First-principles data

## α-cristobalite SiO2(101) surface with 4.9 single silanol groups/nm², reaction O-AlMe(OiPr)* + NH2 → O-AlMe(OCMe2)* + NH3 (hydrogen abstraction by a radical; following O-H* + AlMe2(OiPr) → O-AlMe(OiPr)* + CH4; the grafted Al is bonded to one O and one OH of the surface), cell area 1.63 nm²
r²SCAN+rVV10 results
remark: the saddle may be that of another motion
zero-point correction to the activation barrier (from the adsorbed state): -0.04 eV
zero-point correction to the transition-state energy (relative to the separated reactants): 0.08 eV